Simulation summary

1. amorphous InGaZnO_x (In/Ga/Zn molar ratio 1/1/4), O atom (bonded to 1 In, 1 Ga and 1 Zn; 3.28 Å from the defect) at an O vacancy holding one H (charge -1; as H on metal; the missing O was bonded to 1 In and 3 Zn; nearest metals Zn at 1.7 Å, Zn at 1.9 Å, Zn at 2.0 Å, In at 2.4 Å and Zn at 3.6 Å): r2SCAN meta-GGA (remark: not checked against measurements; a learned potential made the glass; it may ionize in a larger cell; metals trap two of the electrons, and in HSE06 such forms are almost never as stable as charge +1; includes a lasting rearrangement of the glass; without the cell's charged background, about 0.2 eV higher per unit of positive charge; with the core hole its sign may differ) initial-state O 1s core-level binding energy shift relative to the O average in the defect-free film -0.39 eV, O 1s BE shift (initial state only, same atom, defective minus pristine) 0.21 eV
2. amorphous InGaO_x (In/Ga = 1/2), O atom (bonded to 3 In and 1 Ga; 3.63 Å from the defect) at interstitial H (charge -1; as a hydroxyl; nearest metals Ga at 2.4 Å, Ga at 2.6 Å, In at 2.6 Å, Ga at 2.7 Å and In at 3.0 Å): LAK on r²SCAN geometries (remark: such values missed their lab check; a learned potential made the glass; metals trap two of the electrons, and in HSE06 such forms are almost never as stable as charge +1) ¹⁷O quadrupole coupling C_Q (eQV_zz/h) -2.58 MHz